DFT results

ZnO (P63mc) with P on 2.78% of the Zn sites (1.2×10²¹ cm⁻³) (periodic array of neutral dopants, at the undoped r2SCAN lattice, site symmetry m, no spin-orbit coupling) was studied in LAK on r²SCAN geometries (remark: the same calculation in HSE06 missed its lab check; another form is close in energy, and other methods may prefer it), where its rigid-band optical mass m*_opt along c of the undoped crystal at matched electron density equals 0.458 m_e and its optical effective mass perpendicular to the c axis (undoped host, rigid bands, same electron concentration) equals 0.475 m_e.